First-principles data

r2SCAN meta-GGA gives the (0001) surface of Ca3Sc4O8 (R-3m) a work function of 3.33 eV.
r2SCAN meta-GGA gives TbScSe₂ (011̄1) (#164) a work function of 2.79 eV.
r2SCAN+rVV10 predicts that the (112) surface of YTe2 (P4/nmm) has a work function of 4.02 eV.
r2SCAN meta-GGA predicts that Zr₆ON₂ (102) (#58) has a work function of 2.89 eV.
r2SCAN meta-GGA gives TaMoRe₂ (211) (#225) a work function of 4.27 eV.
r2SCAN meta-GGA predicts that TaVRe₂ (211) (#225) has a work function of 4.15 eV.
r2SCAN meta-GGA gives Pt₂B (101̄0) (#194) a work function of 5.43 eV.
r2SCAN+rVV10 gives Nb₅GeSb₂ (211) (#140) a work function of 3.90 eV.
r2SCAN meta-GGA gives TiWRe₂ (211) (#225) a work function of 4.16 eV.
r2SCAN meta-GGA predicts that the (10-14) surface of Ni2O3 (R-3c) has a work function of 6.45 eV.
r2SCAN meta-GGA gives Zr₃CdO (111) (#221) a work function of 4.15 eV.
r2SCAN meta-GGA predicts that Fe₃Ni (311) (#123) has a work function of 4.18 eV.
r2SCAN+rVV10 predicts that LuScTe₂ (202̄1) (#164) has a work function of 3.16 eV.
r2SCAN meta-GGA predicts that Hf₂Al₃ (120) (#43) has a work function of 4.32 eV.
r2SCAN meta-GGA gives Li₃Mn₃Sn₂ (021) (#65) a work function of 2.74 eV.
r2SCAN meta-GGA gives KMnTe₂ (110) (#119) a work function of 4.51 eV.
r2SCAN meta-GGA predicts that MnFe₈Rh₃ (102) (#47) has a work function of 4.08 eV.
r2SCAN+rVV10 gives HfTa₂Sb (010) (#63) a work function of 3.38 eV.
r2SCAN meta-GGA predicts that the (0001) surface of K3Ba4Mn12Ga4As16 (P-3m1) has a work function of 1.35 eV.
r2SCAN meta-GGA predicts that Pt₂HgSb (010) (#57) has a work function of 4.60 eV.
r2SCAN meta-GGA predicts that full-Heusler Co₂MnSi (210) has a work function of 4.23 eV.
r2SCAN+rVV10 predicts that gallium subsulfide (101̄1) (#194) has a work function of 4.38 eV.
r2SCAN meta-GGA gives the (112) surface of ErScZr2Ru4 (P4/mmm) a work function of 3.95 eV.
r2SCAN meta-GGA predicts that ScRh₂In (0001) (#194) has a work function of 3.24 eV.